rev-vdW-DF2//r²SCAN+rVV10 run on (10-10) α-quartz SiO₂ bearing 7.6 vicinal OH groups per nm², etch step (*O)SiF3 + HF(g) + NH3(g) → *OH + NH3(g) + SiF4(g) (HF breaking the last Si-O back bond, with NH3 as the proton's relay; once the site has reacted with 2 HF), 1.31 nm² cell (remark: r2SCAN+rVV10 missed its lab check on barriers; a better way to the gas may need less; a higher saddle may lie on the way; a proton is already shared or passed in the adsorbed state) finished: overall activation energy (maximum energy rise from any state to any later state, desorption included) = 1.56 eV
r²SCAN+rVV10 on rescaled rev-vdW-DF2 geometries run on oxygen in-diffusion at Ru(10-11), the most weakly bound atom of an adsorbed layer of 15.1 O atoms/nm² (10 per cell), with the others left on the surface, from its most stable site up to 2.15 Å deep to that 2.15 to 4.3 Å deep (remark: not checked against measurements) finished: overall barrier height excluding zero-point energy = 2.43 eV
HSE06-D3(BJ)//r²SCAN+rVV10 run on amorphous Ta₂O₅ with an areal OH density of 4.7 groups/nm², reaction O-H* + Zr(NEtMe)4 → O-Zr(NEtMe)3* + HNEtMe (first ligand exchange), 1.27 nm² cell (remark: r2SCAN+rVV10 missed its lab check on barriers; no saddle was found; one patch of a glass that a learned potential made; the path ends above the lowest product, and the step's own rise may be far lower) finished: overall activation energy, largest rise from any state to a later one, with desorption included = 0.99 eV